{"formula": "CuAlF4", "sg": "P-43m", "xc": "B3LYP", "computed Eg^dir [eV]": 2.643}
{"formula": "Li2CaGeSe4", "sg": "I-42m", "xc": "hybrid DFT (HSE06)", "computed Eg^dir [eV]": 2.155, "directional harmonic mean hole mass ⟨1/mh*⟩⁻¹ [m0]": 0.549}
{"formula": "ZrSnSe2S2", "sg": "P-4", "case": "+1.6% biaxial strain in the (110) plane", "xc": "HSE06@PBE", "computed Eg^dir [eV]": 2.046}
{"formula": "Sc3Y2Ga2N7", "sg": "R3m", "case": "-1.2% biaxial strain in the (0001) plane", "xc": "hybrid DFT (HSE06)", "computed Eg^dir [eV]": 1.993}